Simulation summary

WCrO4 (Cmmm, orthorhombic) | r²SCAN+U | incompressibility 245 GPa
KSrAs (P4/nmm), start: HSE06 | GW (G₀W₀@HSE06) | calculated electronic band gap 2.15 eV
Ni4HfB4 (P4_2/nmc, tetragonal), spin-paired calculation | r2SCAN | E_f -0.43 eV/atom
samarium tantalate (Cmc2_1, orthorhombic) | r²SCAN+rVV10 | shear modulus 70.5 GPa | elastic modulus 180 GPa
strontium yttrium tantalate (I4/m, tetragonal) | r2SCAN | calculated density 6.36 g/cm3 | formation energy ΔE_cp relative to the most competing phases 16 meV per atom | atomisation energy per atom 6.73 eV/atom
W6Ni16Be7 (Fm-3m) | r2SCAN | total magnetic moment per atom 0.00 μ_B/atom
ReTlOCl5 (C2, monoclinic) | r²SCAN+rVV10 | calculated density 5.05 g/cm3 | atomisation energy per atom 3.59 eV/atom
Co2Sr4O7 (C2/m, monoclinic) | r²SCAN+U | largest atomic magnetic moment 1.74 μB | J_s 0.00 T | FM stabilisation energy against the most favourable competing order -18 meV per magnetic atom
AlFe4Zr (F-43m, cubic) | r2SCAN | largest atomic magnetic moment 2.30 μB | J_s 1.07 T | absolute DOS spin polarization at E_F 23 % | FM stabilisation energy against the most favourable competing order 72.4 meV per magnetic atom
GdLiCl4 (I4_1/a, tetragonal) | r²SCAN+rVV10 | calculated density 3.75 g/cm3 | formation energy ΔE_cp relative to the most competing phases 10 meV per atom | atomisation energy per atom 4.35 eV/atom
BaFe2O4 (I-4) | r²SCAN+U | total magnetic moment per atom 0.00 μ_B/atom
RbNiI3 (P63/mmc) | r²SCAN+rVV10 | E_f -0.83 eV/atom
Mg2BaSb2 (P-3m1, trigonal) | rev-vdW-DF2 | total magnetic moment per atom 0.00 μ_B/atom
Cs3TaS4 (Cmc21) | G₀W₀@r²SCAN, before the exciton | calculated QP gap E_g (G₀W₀, no e–h interaction) 4.74 eV
Co5Lu (F-43m, cubic) | r2SCAN | calculated density 9.96 g/cm3 | formation energy ΔE_cp relative to the most competing phases 87 meV per atom | atomisation energy per atom 4.70 eV/atom | density of states at the Fermi energy 0.89 per eV per atom
Ir4CeB4 (P4_2/n, tetragonal) | r2SCAN | calculated density 13.57 g/cm3 | density of states at the Fermi energy 0.57 per eV per atom